Calculated properties

HfWC$_2$ (P3m1)
functional: PET-OMat-S (machine-learned potential)
volume per atom: 14.1 A^3/atom

TiCoCuAl (P4mm), under biaxial strain of +0.8% in the (001) plane
functional: PBEsol
computed band gap E$_g$: 0.00 eV

K$_3$MoI$_6$ (Fm$\bar{3}$m)
functional: LAK
CBM effective mass: 0.58 m₀

V$_2$H (divanadium hydride) (I4$_1$/amd), under biaxial strain of -3% in the (001) plane
functional: PBE
computed band gap E$_g$: 0.00 eV
observed: unstrained VH0.5 (alloy): band gap 0 eV (a metal, no gap)

CuGeSeTe (P4/mmm)
functional: SCAN
remark: doubtful: it includes the strain energy of another functional's geometry
formation enthalpy: -0.03 eV/atom

HfO2 (P42/nmc)
functional: r2SCAN
computed minimum direct energy gap: 5.376 eV
observed: HfO2 (phase not stated): smallest direct gap 5.9 eV

MoOSe (P2$_1$3)
functional: SevenNet-l3i5 (machine-learned potential)
volume per atom: 16.1 A^3/atom

Pd$_5$NiGe$_3$ (Amm2), under biaxial strain of -0.8% in the (001) plane
functional: r2SCAN
lattice parameter a: 3.500 angstrom
b lattice parameter: 11.35 angstrom
unit-cell edge length c: 6.555 angstrom
ρ: 10.31 g/cm3
average nearest-neighbor distance: 2.460 angstrom
shortest Ni nearest-neighbour distance: 2.384 angstrom

Dy$_2$Ni$_6$Tl$_3$ (R$\bar{3}$c)
functional: PBE
lattice parameter a: 7.396 angstrom
unit-cell edge length c: 24.22 angstrom

Zr4TiC2N3 (I4/mmm)
functional: SevenNet-0 (machine-learned potential)
K$_0$: 228 GPa

TiTa$_2$Si$_6$ (C222), [010] axis strained uniaxially by -1%
functional: PBE
volume per atom: 14.4 A^3/atom

FeSi-type RuSi (P213)
functional: PBEsol
lowest zone-center optical phonon frequency (negative if imaginary): 163.9 cm^-1

r-BN (R3m)
functional: LDA
K$_0$: 143 GPa
observed: bulk modulus 33.4 GPa (rhombohedral, energy-dispersive XRD)

GaB$_3$Sb$_4$ (Amm2)
functional: PBEsol
ρ: 5.998 g/cm3
average nearest-neighbor distance: 2.322 angstrom
lattice parameter a: 3.837 angstrom
b lattice parameter: 7.742 angstrom
unit-cell edge length c: 10.98 angstrom
mean distance d$_{avg}$ of the 4 nearest atoms from the B site: 2.325 angstrom

CuMnSe2 (P3m1)
functional: PBE
DOS near E$_F$ (about ±0.2 eV): 0.544 states/eV per atom
average Fermi velocity: 3.609 10⁵ m/s
spin polarization around the Fermi energy: 57.45 %
highest spin moment of any atom: 3.998 μ_B

CsCuCl$_3$ (cesium copper trichloride) (C222$_1$), biaxially strained by +1% in the (001) plane, cell otherwise fixed
functional: BLYP+D3
computed minimum direct energy gap: 0.319 eV
observed: CsCuCl3 (hexagonal, P6122): optical gap 2.2 eV (film, 298 K, direct, UV-Vis Tauc plot)